Q: What does HSE06 give for neutral antisite Cu on the Ag sublattice (Cu_Ag) in MgAgCu2 (I-4m2) (32-site supercell, all Δμ = 0 relative to the elemental phases) (remark: doubtful: it includes the strain energy of another functional's geometry)?
A: The defect formation enthalpy ΔHf is 0.0 eV.

Task: estimate the r2SCAN+D3(BJ)-ATM result for a neutral Au monovacancy (V_Au) (next to 3 Ag and 9 Au) in Au5Ag2 (P-1) (28-atom supercell).
Answer: density of states N(E) averaged over approximately EF ± 0.4 eV 0.259 states/eV per atom

Task: estimate the PBEsol result for Cr5Fe3 (010) (Cmmm) (film 5.9 angstroms in thickness) (remark: doubtful).
Answer: surface energy γ 3.3 J m⁻²

Q: What does HSE06 give for a neutral In monovacancy (V_In) in Ti6InBi (Pm-3) (32-site supercell, all Δμ = 0 relative to the elemental phases) (remark: doubtful: it includes the strain energy of another functional's geometry)?
A: The defect formation enthalpy ΔHf is 4.0 eV.

Task: estimate the r²SCAN result for a neutral Y vacancy (next to 8 Ni and 6 Y) in Y3Ni2Zn (P4/mmm) (24-atom cell, from the pure elements).
Answer: defect formation enthalpy ΔHf 2.4 eV

Q: What does PBEsol give for the (100) surface of FePdNi (I4mm) (6.5 Å film)?
A: The surface energy γ is 2.3 J m⁻².

Q: What does MS-PBEl give for PdZrAs2 (100) (P4/nmm) (film 13.5 angstroms in thickness)?
A: The density of states N(E) averaged over approximately EF ± 0.2 eV is 0.569 states/eV per atom.

Task: estimate the EAM (force field) result for Ag3Al4 (R-3m) (remark: doubtful: it relaxed to a cell whose proportions differ from the given one's by over 8%).
Answer: lowest zone-centre optic mode frequency (negative when imaginary) 33.28 1/cm

Task: estimate the SevenNet-l3i5 (machine-learned potential) result for SrMgCuF8 (Cm).
Answer: maximum zone-centre vibrational frequency of the computational cell 508.4 1/cm

Task: estimate the WC result for Rh2Ni3 (001) (Immm) (film 19.2 angstroms in thickness).
Answer: work function φ 4.4 eV

Q: What does LDA give for an In-on-Ge substitution (In_Ge) in perovskite ZnGeO3 (Pnma) (1/8 substitution) (remark: doubtful)?
A: The total spin moment per cell is 0.449 Bohr magnetons and the highest spin magnetic moment among all atomic sites is 0.018 Bohr magnetons.

Q: What does LDA give for Zr2Ni2GaSb (110) (I-42d) (film 10.5 angstroms in thickness) (remark: doubtful: it includes the strain energy of another functional's geometry)?
A: The surface energy γ is 2.1 J m⁻².

Q: What does PBEsol give for an In-on-Al substitution (In_Al) (3-fold site) in Ba3Al5 (P63/mmc) (1/20 substitution)?
A: The substitution energy E_sub is -0.4 eV.

Q: What does PBEsol give for a neutral Pt monovacancy (V_Pt) (site 2 of 4) in Nb2CrPt9 (P4/mmm) (24-atom supercell)?
A: The density of states N(E) averaged over approximately EF ± 0.4 eV is 0.676 states/eV per atom, the spin polarization near EF is 36.42 %, the total spin moment per cell is 8.089 Bohr magnetons and the highest spin magnetic moment among all atomic sites is 3.358 Bohr magnetons.

Q: What does r²SCAN give for the (100) surface of Ag7Cu2 (P-1) (9.6 Å film) (remark: doubtful: a label or description may not fit the structure that was computed)?
A: The work function φ is 4.1 eV.

Q: What does vdW-DF2 give for the (11-20) surface of Mn2Co2SiGe (P-6m2) (6.0 Å film)?
A: The work function φ is 5.0 eV.

Task: estimate the HSE06 result for the (101) surface of RhNi2Zn3 (P4/mmm) (11.0 Å film).
Answer: work function φ 4.2 eV

Task: estimate the r2SCAN+D3(BJ)-ATM result for ordered Hf0.2Zr0.8Se2 (C2/m) (remark: doubtful).
Answer: CBM effective mass 0.52 m₀

Q: What does r2SCAN+SOC give for IrPtGe2 (001) (P21/m) (film 12.4 angstroms in thickness)?
A: The density of states N(E) averaged over approximately EF ± 0.2 eV is 0.359 states/eV per atom.

Task: estimate the HSE06 result for Au4InPbSb2 (Fmmm).
Answer: volume per atom 24 Å^3/atom

Task: estimate the HSE06 result for Cr3Fe3GeAs2 (10-10) (P-62m) (film 10.2 angstroms in thickness).
Answer: density of states N(E) averaged over approximately EF ± 0.2 eV 0.236 states/eV per atom, spin polarization near EF 0.82 % and highest spin magnetic moment among all atomic sites 3.489 Bohr magnetons

Q: What does PET-OMat-S (machine-learned potential) give for a neutral Hf monovacancy (V_Hf) in ordered Hf0.5Zr0.5Fe2 (F-43m) (24-site supercell, all Δμ = 0 relative to the elemental phases)?
A: The defect formation enthalpy ΔHf is 2.7 eV.

Q: What does LDA give for a Cd-on-In substitution (Cd_In) in InSn (P-6m2) (1/18 substitution) (remark: doubtful)?
A: The density of states N(E) averaged over approximately EF ± 0.4 eV is 0.502 states/eV per atom.

Task: estimate the r²SCAN result for the neutral H interstitial (H_i) in Zr3Nb2N5 (C2/m) (30-atom supercell).
Answer: maximum displacement of a host atom from its unrelaxed position 0.160 Å

Q: What does r2SCAN+rVV10 give for Ti3Al (Pmmn)?
A: The density of states N(E) averaged over approximately EF ± 0.2 eV is 0.819 states/eV per atom.

Q: What does r2SCAN+rVV10 give for a Cd-on-Zn substitution (Cd_Zn) in ScCo2ZnGe2 (P-3m1) (1/6 substitution)?
A: The density of states N(E) averaged over approximately EF ± 0.4 eV is 0.629 states/eV per atom.

Q: What does r²SCAN give for BeCdSnPbAs4 (C2)?
A: The average distance from Pb to its 4 nearest neighbors is 2.705 Å.

Task: estimate the vdW-DF-C09 result for SrMgPd2 (R-3m).
Answer: volume per atom 22 Å^3/atom

Task: estimate the PBEsol result for ordered InP0.5As0.25Sb0.25 (P3m1).
Answer: volume per atom 28 Å^3/atom

Q: What does r²SCAN give for K2AlF6 (P-3m1)?
A: The heat of formation is -3.1 eV/atom.

Task: estimate the WC result for a Sb-on-Te substitution (Sb_Te) in ordered Mg0.5Cd0.25Hg0.25Te (I-4) (1/16 substitution) (remark: doubtful).
Answer: total spin moment per cell 0.994 Bohr magnetons and highest spin magnetic moment among all atomic sites 0.400 Bohr magnetons

Q: What does PBEsol give for a Ge-on-P substitution (Ge_P) (site 3 of 4) in In4Al3P4As3 (Cm) (1/12 substitution) (remark: doubtful)?
A: The total spin moment per cell is 0.114 Bohr magnetons and the highest spin magnetic moment among all atomic sites is 0.014 Bohr magnetons.